Simulation summary

| Compound | Space group | Case | Method | Remark | Result |
|---|---|---|---|---|---|
| Mg$_{6}$CrMnO$_{8}$ | #123 | neutral oxygen self-interstitial (O$_\text{i}$), supercell of 32 atoms | HSE06 | - | density of states within about 0.4 eV of the Fermi level 0.016 states/eV per atom; net spin moment of the cell 16 μB; largest spin moment on one atom 4.299 μB |
| Mg$_{4}$PtCu | #97 | - | vdW-DF3-opt2 | - | density of states within about 0.4 eV of the Fermi level 0.398 states/eV per atom |
| LaNiRuGe$_{2}$ | #119 | - | vdW-DF | - | density of states within about 0.4 eV of the Fermi level 0.676 states/eV per atom |
| Fe5Co3B4 | Cm | neutral B vacancy (next to 2 B, 1 Co and 7 Fe), 36-atom cell | BEEF-vdW | - | density of states within about 0.4 eV of the Fermi level 0.786 states/eV per atom; spin polarisation near the Fermi level -29.68 %; net spin moment of the cell 40.12 μB; largest spin moment on one atom 2.382 μB |
| V5Sb4 | I4/m | - | r2SCAN | - | density of states within about 0.4 eV of the Fermi level 0.686 states/eV per atom |
| Nb$_{2}$Mo$_{2}$CN$_{3}$ | #156 | niobium-site vanadium (site 2 of 2), x_V = 25% | r2SCAN | - | density of states within about 0.4 eV of the Fermi level 0.443 states/eV per atom |
| Ag2MnAlS4 | I-4 | neutral Ag vacancy (site 2 of 2), 32-atom cell | HSE06 | doubtful: the average over energy may be far from the value at the Fermi level itself, and can even change the other way | density of states within about 0.4 eV of the Fermi level 0.299 states/eV per atom |
| W$_{2}$Mo$_{5}$C$_{7}$ | #187 | - | PBEsol | - | density of states within about 0.4 eV of the Fermi level 0.212 states/eV per atom |